DFT results

* In2SnGeO7 in Cm: r2SCAN+rVV10 (remark: doubtful: it includes the strain energy of another functional's geometry) ΔE_mix vs. C2/m In₂Ge₂O₇ and C2/m In₂Sn₂O₇ -9.420 meV per atom